DFT results

[r2SCAN and HSE06] PdPtF6 in R-3: electronic permittivity = 3.28, ionic permittivity = 1.71, refractive index = 1.81, birefringence = 0.069, reflectance below the gap = 0.083, electronic polarisability = 10.8 Å³ per formula unit
[r2SCAN meta-GGA] NaYMgWO6 in P2_1: electronic permittivity = 3.94, ionic permittivity = 11.8, refractive index = 1.98, birefringence = 0.064, reflectance below the gap = 0.109, electronic polarisability = 13.5 Å³ per formula unit
[r2SCAN meta-GGA] SrAsO3 in P1: electronic permittivity = 2.99, ionic permittivity = 5.42, refractive index = 1.73, birefringence = 0.052, reflectance below the gap = 0.071, electronic polarisability = 8.00 Å³ per formula unit
[r2SCAN and r2SCAN+rVV10] Sr2MgSb2 in Cmc2_1: electronic permittivity = 8.34, ionic permittivity = 5.82, refractive index = 2.89, birefringence = 0.067, reflectance below the gap = 0.236, electronic polarisability = 28.6 Å³ per formula unit
[HSE06 hybrid DFT] Sr3Hf2TiO9 in P-3m1: electronic permittivity = 4.21, refractive index = 2.05, birefringence = 0.003, reflectance below the gap = 0.119, electronic polarisability = 24.5 Å³ per formula unit
[HSE06 hybrid DFT] Ca2ZnO3 in Immm: electronic permittivity = 3.74, refractive index = 1.93, birefringence = 0.033, reflectance below the gap = 0.101, electronic polarisability = 8.45 Å³ per formula unit
[r2SCAN meta-GGA] YTa3O9 in P2_1/m (remark: has imaginary modes): electronic permittivity = 4.85, refractive index = 2.20, birefringence = 0.105, reflectance below the gap = 0.141, electronic polarisability = 21.6 Å³ per formula unit, highest polar longitudinal frequency = 945 cm-1
[r2SCAN and r2SCAN+rVV10] Sn2(BF4)F3 in Pnma: electronic permittivity = 2.67, ionic permittivity = 10.3, refractive index = 1.63, birefringence = 0.027, reflectance below the gap = 0.058, electronic polarisability = 13.0 Å³ per formula unit
[r2SCAN and r2SCAN+rVV10] Ca5GeSe6 in C2/m: electronic permittivity = 6.27, ionic permittivity = 22.6, refractive index = 2.50, birefringence = 0.006, reflectance below the gap = 0.184, electronic polarisability = 46.2 Å³ per formula unit
[HSE06 hybrid DFT] Ba4CaF10 in I4/m: electronic permittivity = 2.20, refractive index = 1.48, birefringence = 0.001, reflectance below the gap = 0.038, electronic polarisability = 18.9 Å³ per formula unit
[r2SCAN meta-GGA] CsLuW2O8 in P2/c: electronic permittivity = 3.70, ionic permittivity = 11.8, refractive index = 1.92, birefringence = 0.178, reflectance below the gap = 0.100, electronic polarisability = 20.3 Å³ per formula unit
[HSE06 hybrid DFT] Ba2InO3Cl in P4/nmm: electronic permittivity = 3.66, refractive index = 1.91, birefringence = 0.016, reflectance below the gap = 0.098, electronic polarisability = 15.2 Å³ per formula unit
[r2SCAN and r2SCAN+rVV10] Y4AgBiS8 in R3m: electronic permittivity = 5.98, ionic permittivity = 7.39, refractive index = 2.45, birefringence = 0.061, reflectance below the gap = 0.176, electronic polarisability = 54.2 Å³ per formula unit
[r2SCAN and HSE06] scheelite-type europium vanadate: electronic permittivity = 4.50, ionic permittivity = 13.9, refractive index = 2.12, birefringence = 0.070, reflectance below the gap = 0.129, electronic polarisability = 9.50 Å³ per formula unit
[r2SCAN meta-GGA] Cu3VTeS3 in R3m: electronic permittivity = 7.78, ionic permittivity = 0.42, refractive index = 2.79, birefringence = 0.056, reflectance below the gap = 0.223, electronic polarisability = 27.6 Å³ per formula unit
[HSE06 hybrid DFT] MgIn2GeN4 in I-42m: electronic permittivity = 5.60, refractive index = 2.37, birefringence = 0.035, reflectance below the gap = 0.165, electronic polarisability = 15.7 Å³ per formula unit